Calculated properties

Task: estimate the PET-MAD-S 1.6 (machine-learned potential) result for monoclinic In4Cs4Po3Te (Cm, #8).
Answer: formation energy -0.76 eV/atom

Q: What does r2SCAN+D3(BJ) give for orthorhombic InSe3 (Cmcm, #63)?
A: The formation energy is -0.16 eV/atom.

Task: estimate the DFT-HSE06 result for hexagonal In3Ga2NiLu3 (P-62m, #189) (remark: doubtful: it includes the strain energy of another functional's geometry).
Answer: formation energy -0.63 eV/atom

Task: estimate the DFT (LDA) result for Au2PbGa2 (P63/mmc).
Answer: formation energy -0.21 eV/atom

Q: What does SevenNet-l3i5 (machine-learned potential) give for tetragonal Ti2Sr2O5 (P4/mmm, #123)?
A: The formation energy is -2.91 eV/atom.

Q: What does DFT-PBEsol give for orthorhombic Nb2VHfN2 (Amm2, #38)?
A: The formation energy is -1.03 eV/atom.

Q: What does MACE-MPA-0 (machine-learned potential) give for SnGaSiN3 (Cc)?
A: The formation energy is -0.42 eV/atom.

Task: estimate the DFT-PBEsol result for Li2Nb2Se3S (P3m1).
Answer: formation energy -1.21 eV/atom

Task: estimate the DFT (LDA) result for orthorhombic Sn2CaTe3 (Immm, #71).
Answer: formation energy -0.77 eV/atom

Q: What does RPA@r2SCAN give for cubic PdCr3 (Pm-3n, #223)?
A: The formation energy is 0.15 eV/atom.

Q: What does PET-OMat-S (machine-learned potential) give for orthorhombic Rh2Cu2WMo (Imm2, #44)?
A: The formation energy is 0.18 eV/atom.

Q: What does LAK give for monoclinic GeSi4C4Sn (Cm, #8) (remark: doubtful: it includes the strain energy of another functional's geometry)?
A: The formation energy is 0.29 eV/atom.

Task: estimate the DFT-PBEsol result for Ca2Pt2GaSn3 (Cm).
Answer: formation energy -0.78 eV/atom

Q: What does DFT-PBEsol give for RbBiV2O6 (I-42m) (remark: doubtful)?
A: The formation energy is -2.01 eV/atom.

Task: estimate the MACE-MPA-0 (machine-learned potential) result for trigonal InGa2PAs2 (P3m1, #156).
Answer: formation energy -0.30 eV/atom

Q: What does DFT-r2SCAN give for triclinic PbZnCu2S2Se2 (P1, #1)?
A: The formation energy is -0.45 eV/atom.